DFT results

1. skutterudite TbRu₄P₁₂, 99Ru Mössbauer spectrum: r2SCAN chemical isomer shift of Ru relative to ruthenium metal -0.19 mm/s, Ru quadrupole coupling constant 0.68 mm/s, principal component of the electric field gradient at the ruthenium site 8.73 ×10²¹ V/m², ηQ(Ru) 0.00